{"formula": "VSCl", "sg": "No. 12", "case": "2D slab, number of layers: 1", "xc": "rVV10", "net moment [μB/atom]": 0.18}
{"formula": "LaGd2Al3F18", "sg": "No. 71", "xc": "PBEsol", "net moment [μB/atom]": 0.58}
{"formula": "HfFeNi4", "sg": "No. 160", "xc": "HSE12s", "remark": "doubtful: the cell isn't fully relaxed", "net moment [μB/atom]": 1.11}
{"formula": "SrMn2F6", "sg": "No. 12", "xc": "r2SCAN+rVV10", "remark": "not the ground state", "net moment [μB/atom]": 1.11}
{"formula": "HfTiV2O8", "sg": "No. 6", "xc": "LDA+U", "net moment [μB/atom]": 0.17}
{"formula": "Co4Ga3Al", "sg": "No. 123", "case": "(110)-oriented surface, slab thickness = 4.0 Å", "xc": "HSE06", "net moment [μB/atom]": 0.83}
{"formula": "Ni4Cu2Ag", "sg": "No. 38", "xc": "PBEsol", "net moment [μB/atom]": 0.26}
{"formula": "LaFeIrSi2", "sg": "I-4m2", "case": "(100) surface, 8.1 Å film", "xc": "r²SCAN", "net moment [μB/atom]": 0.44}